CCSD(T)//ωB97X-D3(BJ) predicts that gaseous FeH(CO)3 (name: tricarbonylhydridoiron) (remark: not checked against measurements; a large triples correction) has an adiabatic ionization energy of 7.87 eV.